Simulation summary

Formula; Space group; System; Functional; Remark; Result
CaMnF6; C2/m; (010) surface, 11.4 Å film; LDA; -; highest spin magnetic moment among all atomic sites 2.779 Bohr magnetons
ScCo; Pm-3m; -; HSE06; -; highest spin magnetic moment among all atomic sites 1.259 Bohr magnetons
PdNiF6; R-3; (10-10) surface, 4.3 Å film; r2SCAN+rVV10; -; highest spin magnetic moment among all atomic sites 2.072 Bohr magnetons
BaCa3Sr2Fe2O12; P-4; -; HSE06; -; highest spin magnetic moment among all atomic sites 2.710 Bohr magnetons
rhombohedral ScFe2SnO6; R3; Sb_{Sn}, 1 out of 4; HSE03; -; highest spin magnetic moment among all atomic sites 4.105 Bohr magnetons
tetragonal NpOSe; P4/nmm; (100) face, 5.7 Å thick film; PBEsol; doubtful: the result may have an error that comes from the set-up or the analysis; highest spin magnetic moment among all atomic sites 2.929 Bohr magnetons
trigonal LaCrP2O8; P-3; -; PBEsol; -; highest spin magnetic moment among all atomic sites 2.481 Bohr magnetons
trigonal EuCd2Sb2; P-3m1; (0001) face, 14.9 Å thick film; PBEsol+SOC; -; "highest spin magnetic moment among all atomic sites 6.572 Bohr magnetons; largest single-atom μ_orb (magnitude) 0.234 Bohr magnetons"
thortveitite-type Mn2As2O7; -; -; HLE17; not the ground state; highest spin magnetic moment among all atomic sites 4.674 Bohr magnetons
tetragonal CrAg8; I4/mmm; (001) face, 4.1 Å thick film; PBEsol; -; highest spin magnetic moment among all atomic sites 4.066 Bohr magnetons
trigonal TlCoBiCl6; P312; (11-20) face, 6.7 Å thick film; r2SCAN; -; highest spin magnetic moment among all atomic sites 2.541 Bohr magnetons
tetragonal BaH5O3Br; P4/nmm; N_{O} (1-fold site), 1 out of 12; rVV10; doubtful: the result may have an error that comes from the set-up or the analysis; highest spin magnetic moment among all atomic sites 0.142 Bohr magnetons
CrPSe4; P-1; -; r2SCAN+rVV10; -; highest spin magnetic moment among all atomic sites 3.062 Bohr magnetons
rock-salt NdN; -; (110) face, 3.5 Å thick film; r2SCAN; -; highest spin magnetic moment among all atomic sites 2.694 Bohr magnetons
RuAgCu2; -; (11-20) film, thickness: approx. 8 Å; r2SCAN; doubtful; highest spin magnetic moment among all atomic sites 1.042 Bohr magnetons
monoclinic Ag2MnCr2S6; C2/m; -; HLE16; -; highest spin magnetic moment among all atomic sites 3.949 Bohr magnetons
Cs2MgCrH6; P-3m1; -; LDA; -; highest spin magnetic moment among all atomic sites 1.785 Bohr magnetons
PuOBr; P4/nmm; (100) surface, 4.0 Å film; r2SCAN; -; highest spin magnetic moment among all atomic sites 4.986 Bohr magnetons
orthorhombic InAl7As8; Pmm2; neutral V_{As} (site 5 of 6), 32-atom host supercell; r2SCAN; -; highest spin magnetic moment among all atomic sites 0.091 Bohr magnetons
double perovskite Sr2CeIrO6; -; neutral Sr_{Ir}, 40-atom host supercell; HSE06; doubtful: differences from other cells or methods may come from unequal k-meshes, smearings or other settings; highest spin magnetic moment among all atomic sites 0.878 Bohr magnetons
orthorhombic TlMnCl3; Pnma; (001) face, 14.4 Å thick film; HSE12s; -; highest spin magnetic moment among all atomic sites 4.630 Bohr magnetons
cubic Cs2UBr6; Fm-3m; (111) face, 19.1 Å thick film; rVV10+U; -; highest spin magnetic moment among all atomic sites 1.902 Bohr magnetons
triclinic KAgReBr3Cl3; P1; -; r2SCANh; -; highest spin magnetic moment among all atomic sites 2.581 Bohr magnetons
monoclinic H4MnO2Cl2; C2/m; neutral V_{H}, 36-atom host supercell; r2SCAN; "not the ground state; doubtful: two programs disagree under PBEsol"; highest spin magnetic moment among all atomic sites 4.557 Bohr magnetons
trigonal RbLiRuF6; P312; -; r2SCAN+rVV10; -; highest spin magnetic moment among all atomic sites 1.346 Bohr magnetons
tetragonal Fe5Co2Pt2Ni; P4mm; (110) face, 5.7 Å thick film; PBEsol; -; highest spin magnetic moment among all atomic sites 3.193 Bohr magnetons
monoclinic Ni2PtF8; C2/m; (001) face, 4.2 Å thick film; r2SCAN; not the ground state; highest spin magnetic moment among all atomic sites 1.698 Bohr magnetons
RaCrS2; -; (001) film, ~9 Å thick, indexed on the ordered crystal's axes, outermost S replaced by Se; HSE06; -; highest spin magnetic moment among all atomic sites 3.481 Bohr magnetons
Ga20SnP15Sb6; Cm; -; PBEsol; doubtful; highest spin magnetic moment among all atomic sites 0.035 Bohr magnetons
hexagonal La3MnGaS7; P6_3; -; r2SCAN+rVV10; not the ground state; highest spin magnetic moment among all atomic sites 4.398 Bohr magnetons
trigonal LiTl2TiCl6; P-3m1; (10-10) face, 17.8 Å thick film; r2SCAN; -; highest spin magnetic moment among all atomic sites 0.850 Bohr magnetons
CaCr2Se4; P2/m; -; r2SCAN+rVV10; -; highest spin magnetic moment among all atomic sites 3.082 Bohr magnetons